We ran r2SCAN+rVV10 on the (110) facet of cubic HgMg3Se4 (#215) (top layer Mg2Se2, then MgHgSe2, from the bulk band edges) and found that its electron affinity is 4.4 eV.
When the (001) facet of tetragonal GaInAg2Te4 (#82) (top layer a half layer of Te, then AgGa, from the bulk band edges) is calculated with r2SCAN+rVV10, the electron affinity is 4.2 eV.